DFT results

With RPBE on rescaled r²SCAN geometries, we obtain for a pair of substitutional Al and Co atoms on the Cu sublattice of copper (Cu) (space group Fm-3m, No. 225) (108-atom host supercell) (remark: not checked against measurements; only an order of magnitude, with no vibrational entropy) a log₁₀ K<sub>pair</sub> at 100 °C (dilute-limit equilibrium ratio of pair concentration to the product of isolated-solute concentrations, all per host atom) of 2.8 and a log₁₀ K<sub>pair</sub> at 400 °C (dilute-limit equilibrium ratio of pair concentration to the product of isolated-solute concentrations, all per host atom) of 2.2.
Calculations on the Cu-P pair (Cu on Mo's site and P on Mo's site) in Mo (space group Im-3m) (108-site supercell) with PBEsol on rescaled r²SCAN geometries (remark: not checked against measurements; may not be converged with the k-mesh; only an order of magnitude, with no vibrational entropy) yield a log₁₀ K<sub>pair</sub> at 100 °C (dilute-limit equilibrium ratio of pair concentration to the product of isolated-solute concentrations, all per host atom) of 2.9 and a log₁₀ K<sub>pair</sub> at 400 °C (dilute-limit equilibrium ratio of pair concentration to the product of isolated-solute concentrations, all per host atom) of 2.0.
Calculations on interstitial O paired with Mn substituting for Rh in elemental rhodium (Rh) (space group Fm-3m, No. 225) (108-atom host supercell) with RPBE on rescaled r²SCAN geometries (remark: not checked against measurements; only an order of magnitude, with no vibrational entropy) yield a log₁₀ K<sub>pair</sub> at 100 °C (dilute-limit equilibrium ratio of pair concentration to the product of isolated-solute concentrations, all per host atom) of 9.5 and a log₁₀ K<sub>pair</sub> at 400 °C (dilute-limit equilibrium ratio of pair concentration to the product of isolated-solute concentrations, all per host atom) of 5.5.